At the PBEsol level, Sn<sub>3</sub>Pb<sub>3</sub>Se<sub>5</sub>Te in P3m1 shows a formation energy from the elements of -0.46 eV/atom.